Computed values

## SnS-type monolayer of SnSe in its polar form, doped by two symmetric gates, carriers at 300 K, atoms held fixed
r2SCAN+rVV10 results
remark: not checked against measurements; rough if the carriers fill a light pocket
Fermi level measured upward from the valence band edge for a 2D hole concentration of 10×10¹³ cm⁻²: -303 meV
Fermi level measured upward from the valence band edge for a 2D hole concentration of 3×10¹³ cm⁻²: -139 meV
Fermi level measured upward from the valence band edge for a 2D hole concentration of 1×10¹³ cm⁻²: -62 meV
EF − EC at n = 1×10¹³ cm⁻²: 65 meV
EF − EC at n = 3×10¹³ cm⁻²: 115 meV

## α-In2Se3-type monolayer of Ga2Se3 in its polar form, the polar form is taken with its fourfold metal below and sixfold above, doped by two symmetric gates, carriers at 300 K, atoms held fixed
DFT-PBEsol results
remark: not checked against measurements; rough if the carriers fill a light pocket
Fermi level measured upward from the valence band edge for a 2D hole concentration of 10×10¹³ cm⁻²: -67 meV
Fermi level measured upward from the valence band edge for a 2D hole concentration of 3×10¹³ cm⁻²: -4 meV
Fermi level measured upward from the valence band edge for a 2D hole concentration of 1×10¹³ cm⁻²: 34 meV
EF − EC at n = 1×10¹³ cm⁻²: 88 meV
EF − EC at n = 3×10¹³ cm⁻²: 145 meV

## a CuInP2S6-type monolayer of CuInP2Se6 in its polar form, the polar form is taken with its dipole pointing up, doped by two symmetric gates, carriers at 300 K, atoms held fixed
DFT (LDA) results
remark: not checked against measurements; rough if the carriers fill a light pocket
Fermi level measured upward from the valence band edge for a 2D hole concentration of 10×10¹³ cm⁻²: -184 meV
Fermi level measured upward from the valence band edge for a 2D hole concentration of 3×10¹³ cm⁻²: -69 meV
Fermi level measured upward from the valence band edge for a 2D hole concentration of 1×10¹³ cm⁻²: -11 meV
EF − EC at n = 1×10¹³ cm⁻²: 153 meV
EF − EC at n = 3×10¹³ cm⁻²: 375 meV